formula	space group	system	functional	calculated direct band gap [eV]
WMoTe4	P-6m2, No. 187	-	HSE06@PBE	1.339
Cd2SeS	P-4m2	+2% uniaxial strain along [100]	DFT-PBE	0.806